| Crystal | Space group | Theory | Remark | Result | measured |
|---|---|---|---|---|---|
| CsTlMo2O8 | P-3m1 | r2SCAN meta-GGA | - | calculated band gap Eg 3.68 eV | - |
| CaCd2F9K3 | No. 164 | r²SCAN shifted to the HSE06 gap | - | zero-frequency electronic refractive index 1.44; ε∞ 2.07; 589 nm refractive index 1.45; long-wavelength birefringence 0.000; Δn(589 nm) 0.000; Abbe coefficient 81 | - |
| CrO6TeTm | No. 163 | r²SCAN+U | - | average Bader volume of Tm 12.6 Å3; average Bader volume of Cr 7.6 Å3; average Bader volume of Te 8.3 Å3; average Bader volume of O 13.1 Å3 | - |
| At2Dy2Ge | No. 166 | r²SCAN+rVV10 shifted to the HSE06 gap | 4f levels left out | calculated blueshift of the absorption onset from the bandgap 0.47 eV; energy at which direct absorption first reaches 10 per micrometre 0.99 eV; direct-transition absorption coefficient α(589 nm) 34 per μm; photovoltaic efficiency limit of a 0.5 μm film from direct optical transitions 9.8 % | - |
| wurtzite BeO | P63mc | r2SCAN meta-GGA | - | band-gap shift per unit pressure 49.2 meV/GPa; calculated V(dE_g/dV) -11.1 eV; calculated rate of change of the minimum vertical gap with the natural logarithm of volume -11.1 eV; bulk modulus −V(∂P/∂V) 226 GPa | bulk modulus = 220.1 GPa (wurtzite) |
| CsNa3P4O12·4H2O | Imm2 | r2SCAN meta-GGA | - | energy separation ΔE to the next valence band 0.07 eV | - |
| In2Mg6Pt | No. 189 | r2SCAN meta-GGA | - | average Bader volume of Mg 7.8 Å3; average Bader volume of Pt 48.5 Å3; average Bader volume of In 47.5 Å3 | - |
| B2CoCrO6 | No. 148 | r²SCAN+U | - | E(VB) − E(VB−1) in the spin channel of the valence-band maximum 0.18 eV | - |
| Ni2ScTh2 | No. 127 | r2SCAN meta-GGA | - | electron occupation of the 3d subshell per nickel atom 8.8; DOS-weighted average of E − EF over occupied Ni 3d states -2.27 eV | - |
| Dy2In3NdSe6 | No. 12 | r²SCAN+rVV10 | - | conduction-band effective mass 0.68 mₑ | - |
| NbAg2Zn3 | P4/mmm | r2SCAN meta-GGA | - | spectral reflectance R(λ) at 450 nm 48 %; spectral reflectance R(λ) at 550 nm 54 %; spectral reflectance R(λ) at 633 nm 57 %; spectral reflectance R(λ) at 650 nm 58 % | - |
| AgCu4Dy | No. 216 | r2SCAN meta-GGA | - | spectral reflectance R(λ) at 450 nm 52 %; spectral reflectance R(λ) at 550 nm 62 %; spectral reflectance R(λ) at 633 nm 58 %; spectral reflectance R(λ) at 650 nm 56 % | - |
| BiSb2Te3 | P-3m1 | r²SCAN+rVV10 | - | bulk modulus 33 GPa | - |
| B2TaW | No. 26 | r2SCAN meta-GGA | - | electron occupation of the 5d subshell per tantalum atom 4.0; DOS-weighted average of E − EF over occupied Ta 5d states -4.13 eV; electron occupation of the 5d subshell per tungsten atom 4.9; DOS-weighted average of E − EF over occupied W 5d states -4.04 eV; electron occupation of the 2p subshell per boron atom 2.5; DOS-weighted average of E − EF over occupied B 2p states -5.67 eV | - |
| Fe6NiPt12 | No. 148 | r2SCAN meta-GGA | - | total DOS at the Fermi energy calculated with SOC 0.74 per eV per atom; E_coh with spin-orbit coupling 5.18 eV per atom | - |
| Li4O6RhZr | No. 5 | r2SCAN meta-GGA | - | Vzz(Rh) -16.5 ×10²¹ V/m²; EFG asymmetry (Rh) 0.02; Vzz(Zr) 2.38 ×10²¹ V/m²; EFG asymmetry (Zr) 0.41; abs(CQ) for Zr 10.1 MHz; highest Zr NQR frequency 2.94 MHz | - |
| CaCoSn2 | Cmcm | r2SCAN meta-GGA | - | Vzz(Ca) -2.03 ×10²¹ V/m²; EFG asymmetry (Ca) 0.80; abs(CQ) for Ca 2.01 MHz; highest Ca NQR frequency 0.401 MHz; Vzz(Co) -4.14 ×10²¹ V/m²; EFG asymmetry (Co) 0.53 | - |
| I3NbSe | No. 15 | r²SCAN+SOC | - | r2SCAN band gap with spin-orbit coupling 0.88 eV | - |
| Cu3RhSn4Sr2 | No. 115 | r2SCAN meta-GGA | - | ρλ product along the least favorable axis 63.2 ×10⁻¹⁶ Ω m² | - |
| Ir4Sc3Si4 | No. 71 | r2SCAN meta-GGA | - | ρλ product along the least favorable axis 36.0 ×10⁻¹⁶ Ω m² | - |
| La2Ni3Ru | No. 166 | r2SCAN meta-GGA | - | DOS at the Fermi level 0.63 per eV per atom | - |
| B2Mn5SiW2 | No. 127 | r2SCAN meta-GGA | - | electron occupation of the 2p subshell per boron atom 2.7; DOS-weighted average of E − EF over occupied B 2p states -4.56 eV | - |
| Co2Li5Ni3O10 | No. 2 | r²SCAN+U | - | mean net atomic charge of Li from Bader analysis 0.90 e; mean net atomic charge of Ni from Bader analysis 1.35 e; mean net atomic charge of Co from Bader analysis 1.65 e; mean net atomic charge of O from Bader analysis -1.19 e | - |
| BLi | No. 194 | r2SCAN meta-GGA | - | spectral reflectance R(λ) at 450 nm 35 %; spectral reflectance R(λ) at 550 nm 37 %; spectral reflectance R(λ) at 633 nm 48 %; spectral reflectance R(λ) at 650 nm 50 % | - |
| tetragonal Br6Rb2Te | - | r²SCAN+rVV10 shifted to the HSE06 gap | - | n⊥c (λ = 589 nm) 2.41; refractive index n in the crystallographic c direction at λ = 589 nm 2.40 | - |
| ZnGa4As4S | R3m | r2SCAN meta-GGA | - | electron eff. mass (ab plane) 0.079 mₑ; electron effective mass along the c axis 0.091 mₑ | - |
| AsSc3Se2 | No. 12 | r2SCAN meta-GGA | - | elastic stiffness C46 20.3 GPa | - |
| Ca3GaP3 | Pnma | r2SCAN meta-GGA | - | modulus of elasticity in shear 35.6 GPa; Young's modulus E 87.7 GPa; negative ratio of transverse to axial strain 0.23; mass per unit volume 2.95 g cm⁻³; bulk modulus −V(∂P/∂V) 53.8 GPa; elastic anisotropy index Aᵁ 0.16 | - |
| MnO12P4 | No. 15 | HSE06 hybrid DFT | - | calculated direct gap Eg^dir 2.00 eV | - |
| C11H14Cl3NO3 | No. 4 | r²SCAN+rVV10 shifted to the HSE06 gap | - | energy at which direct absorption first reaches 1 per micrometre 5.49 eV; calculated blueshift of the absorption onset from the bandgap 0.09 eV; energy at which direct absorption first reaches 10 per micrometre 6.01 eV; direct-transition absorption coefficient α(589 nm) 0.00 per μm; photovoltaic efficiency limit of a 0.5 μm film from direct optical transitions 0.0 % | - |
| S2Ta | No. 166 | HSE06 hybrid DFT | - | calculated Eg^SOC 0.00 eV | - |
| Ba2F10V3 | No. 12 | r²SCAN+U | - | K/μ 2.56; longitudinal wave speed cL 4.74 km s⁻¹; transverse wave speed cT 2.40 km s⁻¹; average sound velocity 2.69 km s⁻¹; Debye temperature (ΘD) 331 K; theoretical minimum κL 0.91 W/m-K | - |